We ran HISS on O vacancy with added S near the amorphous Al<sub>2</sub>O<sub>3</sub>/amorphous InGa<sub>3</sub>Zn<sub>2</sub>O<sub>8</sub> interface (0.3 Å deep in a-InGa<sub>3</sub>Zn<sub>2</sub>O<sub>8</sub>, measured from interface 1) (remark: one site in one model; a metastable level in HSE06; includes a wider rearrangement of the stack; an unsure charge correction; the same calculation in HSE06 missed its lab check) and found that its (+3/+2) charge transition level above the VBM of amorphous InGa<sub>3</sub>Zn<sub>2</sub>O<sub>8</sub> is 1.67 eV.
We ran HSE06 on O vacancy with added N near the amorphous HfO<sub>2</sub>/amorphous InGa<sub>3</sub>Zn<sub>2</sub>O<sub>8</sub> interface (5.8 Å deep in a-HfO<sub>2</sub>, measured from interface 1) (remark: one site in one model; a metastable level; includes a wider rearrangement of the stack; this method missed its lab check) and found that its (+4/+3) charge transition level above the VBM of amorphous InGa<sub>3</sub>Zn<sub>2</sub>O<sub>8</sub> is 2.70 eV, its (+3/+2) charge transition level above the VBM of amorphous InGa<sub>3</sub>Zn<sub>2</sub>O<sub>8</sub> is 2.12 eV and its (+1/0) charge transition level above the VBM of amorphous InGa<sub>3</sub>Zn<sub>2</sub>O<sub>8</sub> is 2.50 eV.